{"formula": "Al3 In1 Nb12", "sg": "Pmmm, no. 47", "case": "+0.75% [010] uniaxial strain", "xc": "DFT-PBEsol", "cell volume per atom [A^3/atom]": 17.3}
{"formula": "Na1 O8 V3 Y1", "sg": "P3m1, no. 156", "xc": "PBE+U", "cell volume per atom [A^3/atom]": 12.2}
{"formula": "Co1 Fe1 Pd6", "sg": "P4/mmm, no. 123", "case": "biaxially strained by -1.5% in the (001) plane", "xc": "PET-OMat-S (machine-learned potential)", "cell volume per atom [A^3/atom]": 14.4}
{"formula": "Al1 Co6 Ni1", "sg": "P4/mmm, no. 123", "xc": "MACE-MPA-0 (machine-learned potential)", "cell volume per atom [A^3/atom]": 11.2}
{"formula": "C1 Fe2 Ge2 Lu1 Y1", "sg": "Cm, no. 8", "xc": "DFT-PBEsol", "cell volume per atom [A^3/atom]": 15.2}
{"formula": "Bi2 K1 Nb1 O6", "sg": "C2/m, no. 12", "xc": "DFT-r2SCAN", "cell volume per atom [A^3/atom]": 15.7}
{"formula": "As2 Se4 Sn1 Te1", "sg": "P1, no. 1", "xc": "PET-OMAD-S+D3(BJ) (machine-learned potential)", "cell volume per atom [A^3/atom]": 26.3}
{"formula": "Ca2 Pt1 Rh1 Si2", "sg": "P2₁/m, no. 11", "case": "biaxially strained by +1.5% in the (001) plane", "xc": "DFT-PBEsol", "cell volume per atom [A^3/atom]": 19.7}
{"formula": "Sr2Ni2CP2", "sg": "C2/m", "xc": "DFT-r2SCAN", "cell volume per atom [A^3/atom]": 17.9}
{"formula": "Ag1 Cu1 Ga2 Ta4", "sg": "Pm, no. 6", "xc": "DFT-r2SCAN", "cell volume per atom [A^3/atom]": 16.6}
{"formula": "Ba3 O4 Sr1", "sg": "Amm2, no. 38", "xc": "MACE-MPA-0 (machine-learned potential)", "cell volume per atom [A^3/atom]": 27.3}
{"formula": "Al2 Co3 Mo3", "sg": "R32, no. 155", "xc": "DFT-r2SCAN", "cell volume per atom [A^3/atom]": 13.2}